Calculated properties

* SrMg2Sn2 (P4/nmm): r2SCAN meta-GGA formation energy from the elements -0.49 eV per atom
* Pt3Ni2Ru (Amm2): DFT (PBEsol) formation energy from the elements 0.03 eV per atom
* InGa3Al4As8 (C2): DFT-LDA (remark: doubtful: it includes the strain energy of another functional's geometry) formation energy from the elements -0.39 eV per atom
* HfNbNiSi2 (C2/m): r²SCAN+rVV10 formation energy from the elements -0.84 eV per atom
* Mg2OS (I-42d): HSE06 hybrid DFT formation energy from the elements -2.06 eV per atom
* Ni2Mo (P6/mmm): HSE06 hybrid DFT (remark: doubtful: it includes the strain energy of another functional's geometry) formation energy from the elements 0.13 eV per atom
* MnPtCuAl (F-43m): HSE06 hybrid DFT (remark: doubtful: it includes the strain energy of another functional's geometry) formation energy from the elements -0.64 eV per atom
* Pt2AgTe3 (P-3m1): DFT (PBEsol) formation energy from the elements -0.25 eV per atom
* Ti2AlN (P63/mmc): MACE-MPA-0 (machine-learned potential) formation energy from the elements -1.20 eV per atom
* Pd3RhSc4 (P4/mmm): DFT (PBEsol) formation energy from the elements -0.92 eV per atom
* Ga2In2SSe3 (Pm), free-standing 2D crystal, 1 layer: r2SCAN meta-GGA (remark: doubtful: it includes the strain energy of another functional's geometry) formation energy from the elements -0.68 eV per atom
* AlFe2 (P-3m1): DFT-LDA formation energy from the elements -0.24 eV per atom